Simulation summary

[LDA] C1 Hf1 N1 Zr1 [#160], C(N) (q = 0) defect, relative to the pure elements, supercell of 28 atoms: formation energy E_f = 2.5 eV
[r²SCAN] half-Heusler YAuPb, Va(Au) (q = 0) defect, relative to the pure elements, supercell of 24 atoms: formation energy E_f = 1.6 eV
[rev-vdW-DF2] As1 Si1 Ta1 [#129], H(i) (q = 0) defect, relative to the pure elements, supercell of 24 atoms (remark: doubtful: it includes the strain energy of another functional's geometry): formation energy E_f = 1.3 eV
[PET-OMat-S (machine-learned potential)] rock salt indium nitride [#225], Va(In) (q = 0) defect, N-rich limit, 32-atom supercell: formation energy E_f = 3.7 eV
[r2SCAN+rVV10] M'-type yttrium tantalate, Va(O) (q = 0) defect (3-fold site), relative to the pure elements, supercell of 24 atoms: formation energy E_f = 7.0 eV
[TPSS] C4 Ge4 Si5 Sn3 [#156], Va(C) (q = 0) defect (site 1 of 4), relative to the pure elements, supercell of 48 atoms (remark: doubtful: it includes the strain energy of another functional's geometry): formation energy E_f = 0.1 eV
[GGA-PBEsol] Ti5Si3C [P63/mcm], neutral Si-on-C antisite, 36-atom cell, from the pure elements: formation energy E_f = 1.5 eV
[GGA-PBEsol] Mo1 Pd2 Si4 Ti1 [#123], H(i) (q = 0) defect, relative to the pure elements, supercell of 32 atoms: formation energy E_f = 0.6 eV